Computed values

Formula  Space group  Method  Electron density of states mass [m_e]  Effective density of conduction states at 300 K [per cm³]  Distance to the next conduction band [eV]  Hole mass [m_e]  Hole density of states mass [m_e]  Effective density of valence states at 300 K [per cm³]
K2PdSb2  Cmcm  r2SCAN+rVV10  3.5  1.7e+20  0.00  1.8  4.9  2.7e+20